Simulation summary

α-cristobalite SiO2(101) with a surface Si-CH3 density of 4.9 nm⁻², etch step (*O)3Si(CH3) + HF(g) + HF(g) → (*O)3SiF + CH4(g) + HF(g) (HF replacing CH3, with a second HF as the proton's relay), 1.63 nm² cell / r2SCAN+rVV10 / zero-point correction to the activation barrier (from the adsorbed state): -0.11 eV / zero-point correction to the transition-state energy (relative to the separated reactants): 0.05 eV / zero-point correction to the co-adsorption energy of both molecules before reaction: 0.16 eV / zero-point correction to the reaction energy (from the separated reactants to the separated products): 0.04 eV
Ti2N (P42/mnm), dissolved Cd, rich limits set by the pure elements or spontaneous vacancies, ignoring other compounds / RPBE on r2SCAN geometries (remark: the same calculation in r2SCAN missed its lab check; this route is in doubt) / equilibrium activation energy of diffusion by Ti vacancies, from its most stable site (Ti-rich): 4.72 eV / equilibrium activation energy of diffusion by Ti vacancies, from its most stable site (N-rich): 2.95 eV
the gas-phase dissociative electron attachment e⁻ + PH(NEt2)2 → P(NEt2)2 + H⁻ / B2GP-PLYP-D3(BJ)//ωB97X-D3(BJ) (remark: not checked against measurements) / thermochemical threshold energy at 0 K: 2.59 eV
F-terminated Si(100)-(2×1) (one F per dimer atom), C atom (bonded to 3 H and Al; C-Al 1.95 Å) of intact adsorbed AlMe3, coverage 0.85 per nm² / r2SCAN ΔSCF on r2SCAN+rVV10 geometries (remark: its lab check passed, but had no case like this; at best metastable, as a reacted form is lower) / core-level C 1s binding energy (from the vacuum level of the adsorbate-free surface, calibrated to one measured line): 288.44 eV
formation of Ir(SiH3)2Cl3 from IrCl3 and Si2H6 by gas-phase oxidative addition / PBE0-D3(BJ)//ωB97X-D3(BJ) (remark: the same calculation in ωB97M-V missed its lab check on transition metals' reaction enthalpies; a species has a lower, rearranged form; strong spin-orbit coupling is left out) / reaction enthalpy at 298 K: -165.3 kJ/mol
rutile SnO2 (P42/mnm), Cu atom occupying a Sn lattice site (Cu_{Sn}), net spin 3 μB at charge 0 and 2 μB at charge -1 / DFT (r2SCAN) (remark: the spin is unsure; such barriers missed their lab check, and real ones can be far lower) / classical capture barrier from the configuration-coordinate curves (electron capture at charge 0): 0.73 eV
W(Mo) Σ3 (111)/[1-10] symmetric tilt grain boundary, bcc W host with Mo at the boundary, one solute atom per 0.70 nm² / DFT (r2SCAN) (remark: not checked against measurements) / free-surface segregation energy from a substitutional site in bulk W (negative if bound) (solute at its most stable site on either fracture surface): -0.44 eV
amorphous In-Ga oxide (In:Ga = 1:2), hydroxyl's O at interstitial H (charge -1; with two electrons trapped on metals) / LAK ΔSCF on r2SCAN geometries (remark: a learned potential made the glass; some sites may ionize in a larger cell; some sites aren't minima in HSE06; most sites include a lasting rearrangement of the glass; most sites are probably less stable than at charge +1) / scatter (1σ) of the core-level O 1s binding-energy shift (over 33 sites): 0.45 eV
one Cl atom replacing one O atom in amorphous In-Ga-Zn oxide (In:Ga:Zn atomic ratio 1:3:6) / DD-PBE0 (remark: a learned potential made the glass; not checked against measurements; some of the neutral vacancies are shallow in r2SCAN, and may ionise in a larger cell) / standard deviation over sites of the Fermi level, counted upwards from the conduction band minimum, at which the ion takes two electrons and parts into a neutral O vacancy and a distant ion (charge +1): 0.37 eV
amorphous In-Ga-Zn-O (In:Ga:Zn = 1:2:1), O atom (bonded to 2 Ga and 1 Zn at 1.80 to 1.94 Å), defect-free, quenched sample 5 / LAK on r2SCAN geometries (remark: such values missed their lab check; a learned potential made the glass) / quadrupole coupling C_Q of ¹⁷O: 4.57 MHz
one F atom on free-standing monolayer 1H-MoS2 with two S vacancies, one in each face and as close as they can be, at the transition state for passing through / r2SCAN+rVV10 (remark: bonds of the sheet break open) / harmonic wavenumber of the guest with the sheet held still (highest mode): 486 cm-1 / harmonic wavenumber of the guest with the sheet held still (2nd highest mode): 460 cm-1 / harmonic wavenumber of the guest with the sheet held still (3rd highest mode, negative if imaginary): -222 cm-1
dissociation of adsorbed HCOOH into adsorbed CHOH and O on CH3-precovered Ru(0001) (5.9 CH3 per nm²), 1.02 nm² cell / rev-vdW-DF2 (remark: this method missed its lab check on clean surfaces' barriers; any barrier to entering the layer is left out) / energy of the transition state relative to the gas-phase reactant: 0.23 eV
bilayer of one GaSe-type AlS layer on one polar α-In2Se3-type Ga2S3 layer, 1×1 on 1×1 cells, the polar layer strained to fit / r2SCAN+rVV10 (remark: not checked against measurements) / biaxial strain of the α-In2Se3-type Ga2S3 layer: -0.99 % / magnitude of the electrostatic potential step across a lone α-In2Se3-type Ga2S3 layer on this lattice: 1.626 V / biaxial strain of the GaSe-type AlS layer: 0.00 %
gas-phase oxidative addition Ru(PhEt) + SiHCl3 → RuH(SiCl3)(PhEt), PhEt: ethylbenzene / ωB97X-D3(BJ) (ωB97X-V for some structures) (remark: an atom bridges the metal and another atom in the product) / reaction entropy at 298 K and 1 bar: -191.3 J/(mol K) / zero-point contribution to the reaction enthalpy: 7.5 kJ/mol
HfO2 (Pca21), complex formed by an Y atom occupying a Hf lattice site and interstitial H (Y_{Hf}–H_{i}), charge -1, spin 1/2, about C1 symmetry, nucleus: Hf with 7 O at 2.01 to 2.27 Å and 1 H at 2.18 Å, 2.18 Å from the atom with the most spin / r2SCAN on HSE06 geometries (remark: this charge is never the stable one; the electron may be partly the host's own; the isotropic part lacks core polarization) / isotropic ¹⁷⁷Hf hyperfine coupling a: 19.1 MHz / axial ¹⁷⁷Hf hyperfine coupling b (A∥ = a + 2b): 7.68 MHz
silicon-rich hydrogenated amorphous silicon nitride (SiN:H) with 13% H (modelled as Si52N56H16), reaction Si-H + NH3 → Si-NH2 + H2 of one molecule with one Si-H bond, at one 1.48 Å bond picked as typical, with the attacked Si bonded to H at 1.48, N at 1.75, N at 1.77 and Si at 2.41 Å, and the leaving H to 1 Si / rev-vdW-DF2 on r2SCAN+rVV10 geometries (remark: the same calculation in r2SCAN+rVV10 missed its lab check on reaction energies; the glass is a bond-switching model; other bonds change too) / reaction energy (from the free gas and the empty glass, with the by-product removed to the gas, negative if favourable): -0.31 eV
NH2-decorated Si dangling bond with three Si back-bonds near the Si2N2O/Si(001) interface, 1.0 Å into the Si from interface 2 / DFT (r2SCAN) (remark: one site in one model; shallow levels aren't counted; a lower structure may be missing; the passivant also bonds to other atoms; its depth differs with its charge) / stable charge across the gap of Si: 0.00 e
an extra Ir atom in amorphous La2Hf2O7, mean over cells' lowest sites / HSE06 on r2SCAN geometries (remark: not checked against measurements; a learned potential made the glass) / transition level above valence band (+3/+2): 1.83 eV / transition level above valence band (+2/+1): 2.27 eV / transition level above valence band (+1/-1): 3.16 eV
H/TiN(100) at a coverage of 8.4 atoms/nm² on the initially bare surface, recoil ejection of TiH from the surface, kick along the outward normal to the group TiH as a whole, which has 4 Ti-N and 1 Ti-H bonds to the surface and whose Ti lies 2.78 Å below the highest atom, 0.71 nm² cell at 0 K, one trajectory after a recoil of 8.8 eV / r2SCAN molecular dynamics / greatest force pulling the TiH back: 3.73 eV/Å / rise of the TiH at the greatest force: 1.46 Å / angle of its flight from the normal (as the TiH comes clear): 45 degrees / kinetic energy of its lateral motion (as the TiH comes clear): 0.29 eV / kinetic energy of its rotation and vibration (as the TiH comes clear): 0.01 eV / kinetic energy of the slab (as the TiH comes clear): 0.59 eV
α-quartz GeO2 (P3121), Al on Ge's site next to N on O's site, in its lowest form at each charge / hybrid DFT (HSE06) (remark: the supercell may bias an open shell's anisotropy; depends on the cell's size; not checked against measurements) / change in formation energy at a hydrostatic volume change of -1.5% (charge +1, Fermi level at the valence band top): -17 meV / change in formation energy at a hydrostatic volume change of +1.5% (charge +1, Fermi level at the valence band top): 19 meV / change in formation energy at -2% biaxial strain in the (001) plane (charge +1, Fermi level at the valence band top): 95 meV / change in formation energy at +2% biaxial strain in the (001) plane (charge +1, Fermi level at the valence band top): -69 meV / change in formation energy at -1% strain under uniaxial stress along [100] in the most favourable orientation (charge +1, Fermi level at the valence band top): -35 meV / change in formation energy at +1% strain under uniaxial stress along [100] in the most favourable orientation (charge +1, Fermi level at the valence band top): -53 meV
wurtzite AlN (P63mc), complex formed by a Sc atom occupying an Al lattice site and interstitial H (Sc_{Al}–H_{i}), charge 0, spin 1/2, about Cs symmetry, nucleus: Al with 4 N at 1.88 to 1.90 Å, 3.95 Å from the atom with the most spin, mean of 2 alike / PBEsol on HSE06 geometries (remark: this charge is never the stable one) / quadrupole coupling eQVzz/h of ²⁷Al: 1.63 MHz / net spin on the atom (in its Voronoi cell): 0.012 electrons
rearranged form of bare β-Si3N4(0001), one impact of a neutral 5 eV H atom, incident along the normal, on a line that passes 1.78 Å from N 0.8 Å below the top and 0.46 Å from Si 1.9 Å below the top, slab at 0 K, depths below the host's highest atom, negative above it / r2SCAN molecular dynamics (remark: one trajectory, not a mean) / kinetic energy of the slab (at 67.6 fs): 0.22 eV
the aqueous cleavage of the Si-O bond of Si(CH2CH2CF3)(OH)2-OSiH3 (a cluster model of a low-k film or a silane's monolayer) by water, 3 further explicit waters, in pure water, associative path / LC-ωPBE-D3(BJ)/SMD//B3LYP-D4 (remark: this method missed its lab check; in ωB97M-V/SMD it lies below a neighboring minimum, so is no barrier from that side) / Gibbs energy of the first transition state relative to the separated reactants (Si-O forms and 2 H transfers, 25 °C): 100.1 kJ/mol / Gibbs energy of the second transition state relative to the separated reactants (Si-O breaks and H transfer, 25 °C): 94.4 kJ/mol
the reaction SiHCl3* → SiCl3* + H* on Si-terminated ZrSi2(021) (axes c < a < b) / rev-vdW-DF2 (remark: this method missed its lab check) / activation barrier from the adsorbed reactant: 0.14 eV / energy of the transition state relative to the gas-phase reactant: -0.25 eV
C (Fd-3m), complex formed by S at a substitutional site and S at a substitutional site (S_{C}–S_{C}), charge -1, spin 1/2, about Cs symmetry, nucleus: C with 2 C at 1.48 Å and 2 S at 1.66 to 1.92 Å, 1.66 Å from the atom with the most spin, mean of 2 alike / hybrid DFT (HSE06) / isotropic ¹³C hyperfine coupling a: 22.3 MHz / axial ¹³C hyperfine coupling b (A∥ = a + 2b): 11.3 MHz / net spin on the atom (in its Voronoi cell): 0.100 electrons / net s spin on the atom (in its PAW sphere): 0.005 electrons / net p spin on the atom (in its PAW sphere): 0.054 electrons
the product complex of the gas-phase ligand exchange Ti(CH3)Br3 + Al(CH3)3 → Ti(CH3)2Br2 + Al(CH3)2Br, singlet / ωB97X-D3(BJ) / entropy at 298 K and 1 bar relative to the separated reactants: -162.3 J/(mol K) / Br-Al distance (additional bond between the two reactants): 2.44 Å / Br-Al Mayer bond order (additional bond between the two reactants): 0.59 / total Hirshfeld charge on the first reactant's atoms: 0.03 e
diamond-cubic Ge (Fd-3m), As on Ge's site next to N on Ge's site, in its lowest form at each charge / DD-r2SCAN / relaxation volume (charge 0): -18.6 Å³ / slope of the formation energy with tensile biaxial strain in the (001) plane (charge 0): 111 meV/% / slope of the formation energy with tensile strain under uniaxial stress along [110] (charge 0, minimum over orientations): -18 meV/% / slope of the formation energy with tensile strain under uniaxial stress along [110] (charge 0, maximum over orientations): 127 meV/%
aqueous complexation reaction [Ge(OH)6]²⁻ + C4H6O5 = [Ge(C4H3O5)(OH)3]²⁻ + 3 H2O, ligand, in any protonation state: L-malate / r2SCAN-D4/SMD//B3LYP-D4 with 12 explicit outer waters (remark: not checked against measurements, and ωB97M-V/SMD's mean absolute error on binding constants is 2.5 log units) / log10 of the equilibrium constant at 25 °C: 13.8
splitting of adsorbed CH3CHCHC into adsorbed CH2CHCHC and one hydrogen adatom on the silicon-terminated (10-11) plane of hexagonal MoSi2 / rev-vdW-DF2 (remark: not checked against measurements) / reaction energy (each species adsorbed separately): 0.04 eV
reaction [WO2(C2O4)(OH)2]²⁻ + C2H2O4 ⇌ [WO2(C2HO4)(C2O4)(OH)]²⁻ + H2O in aqueous solution, ligand, in any protonation state: oxalate / PBE0-D3(BJ)/SMD//B3LYP-D4 with 12 explicit outer waters (remark: not checked against measurements, and ωB97M-V/SMD's mean absolute error on binding constants is 2.5 log units) / log10 of the equilibrium constant at 25 °C: 0.3
zinc-blende SiGe, Re atom occupying a Si lattice site (Re_{Si}), an ordered alloy, in its lowest form at each charge / DD-r2SCAN (remark: not checked against measurements) / transition level above valence band (+1/0): 0.05 eV / pressure coefficient of the transition level's height above the valence band (+1/0): -9 meV/GPa / pressure coefficient of the transition level's depth below the conduction band (+1/0): -8 meV/GPa
reaction HfH(NH2)CpCl* → HfHCpCl* + NH2* on Hf/N-terminated HfN(100) / RPBE//rev-vdW-DF2 / activation barrier from the adsorbed reactant: 0.90 eV